CuIn2AsTe2 [I-4m2], (116) slab; r²SCAN; surface energy σ 0.42 J m⁻²
LiB6 [Pm-3m], (100) surface; r²SCAN; surface energy σ 1.20 J m⁻²
Sr3Mg7Ga4 [Immm], (010) slab; r²SCAN; surface energy σ 0.81 J m⁻²
SrPtZn [Pnma], (210) slab; r²SCAN; surface energy σ 0.77 J m⁻²
In7Te10 [R32], (02-21) surface; r²SCAN; surface energy σ 0.29 J m⁻²
BaSiP2 [C2/c], (001) slab; r²SCAN; surface energy σ 0.66 J m⁻²
rhombohedral strontium uranate, (01-12) slab; r²SCAN; surface energy σ 0.67 J m⁻²
Y3NiGe2 [Pnma], (102) slab, without spin polarization; GGA-PBEsol; surface energy σ 1.34 J m⁻²
NiAs-type titanium monoantimonide, (10-12) slab; r2SCAN+rVV10; surface energy σ 1.36 J m⁻²
CaSc2S4 [Pnma], (001) surface; r²SCAN; surface energy σ 0.72 J m⁻²
Ba3Ir [Pnma], (121) surface; r²SCAN; surface energy σ 0.31 J m⁻²
Tl2Te3 (dithallium tritelluride) [C2/c], (001) slab; r2SCAN+rVV10; surface energy σ 0.32 J m⁻²
Rh2O3 (rhodium(III) oxide) [Pbcn], (001) slab; r²SCAN; surface energy σ 1.89 J m⁻²
La3BiO6 [R-3], (0001) slab; r²SCAN; surface energy σ 0.64 J m⁻²
Ti3Ru4Si [R-3m], (01-18) surface; r²SCAN; surface energy σ 2.75 J m⁻²
Mn3Fe3(PO4)4 [P-1], (-121) slab; r²SCAN (remark: perhaps lowered by a distortion); surface energy σ 0.74 J m⁻²